Calculated properties

Task: estimate the r2SCAN-D4//ωB97X-D3(BJ) result for the gas-phase dissociative electron attachment e⁻ + AlCl(SMe) → AlCl⁻ + SMe (remark: not checked against measurements).
Answer: thermochemical reaction threshold ΔE(0 K) 1.71 eV